hydroxylated monoclinic ZrO2(-111), with 4.5 bridging OH per nm², C atom (bonded to 3 H and O) of intact adsorbed SiMe3(OMe), coverage 0.75 per nm²
functional: r²SCAN ΔSCF on r²SCAN+rVV10 geometries
remark: not checked against measurements; a bond of the surface opens
C 1s CLS relative to the C bound to 3 H and O in gas-phase SiMe3(OMe): -0.97 eV
initial-state part of the C 1s shift (relative to C bonded to 3 H and O in gaseous SiMe3(OMe)): 0.32 eV
final-state (screening) part of the C 1s shift (relative to C bonded to 3 H and O in gaseous SiMe3(OMe)): -1.29 eV